Simulation summary

At the r2SCAN ΔSCF on r2SCAN+rVV10 geometries level, an F atom (in C4F5; bonded to C; F-C 1.32 Å; one of 4 alike) of reacted hexafluorobutadiene (split into C4F5 (on Si) and F (on Si)) on Si(100)-(2×1):H,OH with one of each on every dimer and all OH along the same edge of the row (at a coverage of 0.85/nm²) (remark: not checked against measurements; the surface is metastable, as it has a lower form; other products may be lower) shows a F 1s chemical shift referenced to F bonded to C in gas-phase C4F6 (F–C 1.31 Å) of -1.81 eV, an initial-state part of the F 1s shift (relative to F bonded to C in gaseous C4F6, F-C 1.31 Å) of -0.51 eV and a final-state (screening) part of the F 1s shift (relative to F bonded to C in gaseous C4F6, F-C 1.31 Å) of -1.30 eV.
At the HSE06 ΔSCF on r2SCAN+rVV10 geometries level, an F atom (in F5Mo; bonded to Mo, and to In of the surface) of reacted MoF6 (split into F5MoO (with O from the slab, on In) and F (on In)) on hydroxylated bixbyite In2O3(111), with 3.4 bridging OH per nm² (coverage 0.56 per nm²) (remark: not checked against measurements; other products may be lower) shows a ΔBE(F 1s) vs. F bonded to Mo in MoF6(g) of -3.97 eV.